Simulation summary

MgAl2Te4 [I4/m]
functional: HSE06+D3
volume: 29.4 Å³ per atom

CrGeS₃ [R3̄, No. 148]
functional: r²SCAN+rVV10
calculated band gap: 1.78 eV